LC-ωPBE-D3(BJ)/SMD//B3LYP-D4 gives the aqueous oxidation of the Si-Si bond of Si(SiH3)2(OH)-SiH3 (a cluster model of silicon) by H2O2 (6 further explicit waters, etchant at 1 mol/L, an alternative to the lowest path found, multistep oxidation) (remark: this method missed its lab check) a Gibbs energy barrier at 25 °C (largest rise from the reactants or any minimum reached first) of 114.8 kJ/mol. a collision-limit estimate on ωB97M-V//PBE0-D3(BJ) gives the gas-phase reaction Sn(iPr)(NMe2)3 → Sn(iPr)(NMe2)2 + NMe2 (remark: not checked against measurements) a log10 of an upper bound on the high-pressure rate constant in s⁻¹ (200 °C) of -6.9, a log10 of an upper bound on the high-pressure rate constant in s⁻¹ (300 °C) of -2.1 and a log10 of an upper bound on the high-pressure rate constant in s⁻¹ (400 °C) of 1.2. rev-vdW-DF2//r²SCAN+rVV10 predicts that (1-ethyl-1,4-cyclohexadiene)(ethylbenzene)ruthenium adsorbed on a full inhibitor layer of aniline (bound by aniline → C6H6N* + ½ H2; 1.9 per nm²), less one molecule per cell, on clean Ru(0001) (1.57 nm² periodic slab model) (remark: not checked against measurements) has a molecular adsorption energy (negative if bound) of -2.49 eV. optB88-vdW//rev-vdW-DF2 gives the reaction Ti(C6H6)2(g) + 3/2 [Al(N(CH3)2)3]2(g) → Al3Ti(s) + 2 C6H6(g) + 9 CH3NCH2(g) + 9/2 H2(g) (remark: this method missed its lab check, putting depositions too far uphill) an electronic reaction energy of 15.03 eV, a reaction free energy with each gas at 1 bar (200 °C) of 3.76 eV, a reaction free energy with each gas at 1 bar (300 °C) of 1.77 eV and a reaction free energy with each gas at 1 bar (400 °C) of -0.24 eV. PBEsol + Boltzmann transport with a constant mean free path gives NP-SnPtLa (r2SCAN-optimized geometry with lattice parameters b < a < c) (remark: the same calculation in r2SCAN missed its lab check; the mean Hall coefficient's sign depends on the scattering that is assumed; so anisotropic that a polycrystal's value can lie far from the mean) an ordinary weak-field Hall coefficient at 295 K (negative if electron-like) (field along a) of 3.56 ×10⁻¹⁰ m³/C, an ordinary weak-field Hall coefficient at 295 K (negative if electron-like) (field along b) of -6.44 ×10⁻¹⁰ m³/C, an ordinary weak-field Hall coefficient at 295 K (negative if electron-like) (field along c) of 3.01 ×10⁻¹⁰ m³/C and an ordinary weak-field Hall coefficient at 295 K (negative if electron-like) (averaged over directions) of 0.043 ×10⁻¹⁰ m³/C. optB88-vdW//rev-vdW-DF2 predicts that H transfer from adsorbed cyclo[CH2CH2CHCHCH] to the Ni(111) surface to form adsorbed cyclopentadiene (remark: the same calculation in rev-vdW-DF2 missed its lab check) has an activation barrier from the adsorbed reactant of 0.42 eV. r2SCAN predicts that Ge (Fd-3m) with As on 1.56% of the Ge sites (6.8×10²⁰ cm⁻³) (periodic array of neutral dopants, at the undoped r2SCAN lattice) (remark: rough, as the carriers share unlike valleys) has a mean linear lattice strain if the cell were freed of 0.186 % and a linear lattice strain per dopant density of 2.72 Å³. r²SCAN-D4//rev-vdW-DF2 gives the sublimation Ga2(C6H14NO)2(tBu)4(s) → Ga2(C6H14NO)2(tBu)4(g) (C6H14NO has SMILES CC(C)(C)NCC[O-]) (2 formula units per primitive cell of the P21/c molecular crystal) (remark: the same calculation in rev-vdW-DF2 missed its lab check on differences between like compounds) a static sublimation energy (no vibrations) of 143.1 kJ/mol, a sublimation enthalpy at 298 K (estimated as the static energy minus 2RT) of 138.2 kJ/mol and a D4 dispersion part of the static sublimation energy of 101.9 kJ/mol. LDA predicts that SrTiO3 (perovskite, 8 f.u. cell, 4 Ca in place of Sr) (one quasi-random cell, (110) film at 0% biaxial strain, space group Pm, pseudocubic axes a ≤ b, single domain at 0 K and fixed strain) (remark: the same calculation in r2SCAN+rVV10 missed its lab check; the perovskite cell's tilts and polarity may come from its cation order; a very soft mode makes the permittivity uncertain normal to the film; for one orientation of the dopants; the cell is polar, so this may be a frozen ferroelectric's response; omits the quantum motion that keeps real SrTiO3 non-polar) has a mean static permittivity of 183, a static permittivity normal to the film of 203, a static permittivity along a of 362, a static permittivity along b of 45.7 and a static permittivity along c of 142. HSE06 gives an N vacancy near the interface of Si3N4 on the polar faces of GaN (6.0 Å into the GaN from interface 2, the N face, (000-1), of GaN against Si3N4, at a site bonded to 4 Ga) (remark: one site in one model) a net spin moment (charge state +2) of 1 μB, a shortest distance across the vacancy, Ga-Ga (charge state +2) of 3.44 Å and a largest Hirshfeld spin of one atom, on Ga (charge state +2) of 0.15 μB. r²SCAN+rVV10 gives Si-doped m-Hf0.5Zr0.5O2 (P21/c), 6.25 cat% Si (epitaxial constraint: polar phase (111), biaxial strain +2%, orientation of lowest energy for this phase, 1 SQS, Hf15Zr15Si2O64) a mean Born effective charge of Si of 4.16 e, a mean Born effective charge of Hf of 5.16 e, a mean Born effective charge of Zr of 5.26 e and a mean Born effective charge of O of -2.57 e. r²SCAN ΔSCF gives an In atom (with a share of the trapped electrons; neighbours O at 2.13, 2.21, 2.25, 2.55 and 2.56 Å; nearest metal Ga at 2.62 Å; 2.05 Å from the defect) at an O vacancy holding one H (charge -1; as H on metal; the missing O was bonded to 1 In, 1 Ga and 2 Zn; nearest metals Zn at 1.8 Å, In at 2.0 Å, Ga at 2.2 Å, Zn at 2.3 Å and In at 3.4 Å) in a-InGaZnO4 (cooling rate 270 K/ps) (remark: not checked against measurements; a learned potential made the glass; it may ionize in a larger cell; metals trap two of the electrons, and in HSE06 such forms are almost never as stable as charge +1; includes a lasting rearrangement of the glass; without the cell's charged background, about 0.2 eV higher per unit of positive charge) a core-level In 3d binding-energy shift (relative to its element's mean in the defect-free film) of -0.59 eV.